## La2H5 in I41/amd, r2SCAN structure
LAK results
specific Sharvin conductance, (001) plane: 0.226 ×10¹⁵ S/m²
specific Sharvin conductance, (100) plane: 0.152 ×10¹⁵ S/m²
specific Sharvin conductance, (110) plane: 0.142 ×10¹⁵ S/m²
specific Sharvin conductance, (101) plane: 0.181 ×10¹⁵ S/m²
specific Sharvin conductance, (111) plane: 0.165 ×10¹⁵ S/m²

## Ag$_2$BiO$_3$ in Pnna, r2SCAN structure, axes a < b < c
DFT-HSE06 results
remark: its Fermi surface is small, so slight doping could change this greatly
specific Sharvin conductance, (111) plane: 0.0343 ×10¹⁵ S/m²